DFT results

At the RPBE level, HBr adsorbed on clean cubic TaN(100) (distorted) (coverage 0.65 per nm², reacted: split into Br (on Ta) and H (on Ta), 1 Br-H bond opened) (remark: the thin slab distorts; the surface is metastable, as it has a lower form) shows a min. d(Br–Ta), adsorbate Br to surface Ta of 2.60 Å.